Calculated properties

Crystal & Space group & Case & Functional & Remark & Work function φ [eV] \\
\hline
SnInSc$_{4}$C$_{2}$ (11$\bar{2}$0) surface & P$\bar{6}$m2, No. 187 & 6.6 Å film & r2SCAN+SOC & - & 2.79 \\
AlZn$_{3}$ (110) surface & P4/mmm, No. 123 & 9.8 Å film & LDA & doubtful & 4.77 \\
InPd$_{2}$Zr & - & (110)-oriented film, about 7 Å thick, with Al for the outermost In & r2SCAN & - & 4.22 \\
Y4AgAl3 & - & (110) film, about 10 Å thick, with Cd for the outermost Al & r2SCAN & - & 3.49 \\